Compound	Symmetry	Functional	Single-crystal elastic constant C33 [GPa]	Single-crystal elastic constant C44 [GPa]	Poisson's ratio (Voigt–Reuss–Hill average)	Isotropic aggregate VP [km s⁻¹]	Transverse sound velocity vt of the polycrystalline aggregate [km s⁻¹]	Debye temperature from elastic constants [K]
Mg2Pt9Ru	P4/mmm, No. 123	r²SCAN	320.5	110.8	0.320	4.495	2.312	312.2
Cd2Zn2STe3	R3m, No. 160	HSE	88.84	16.91	0.332	3.559	1.785	192.5
zirconium germanate	I-4m2, No. 119	r²SCAN	271.6	43.70	0.359	7.253	3.406	493.1
Zr5Zn2C3	R-3m, No. 166	r²SCAN	194.3	40.71	0.278	5.812	3.222	421.2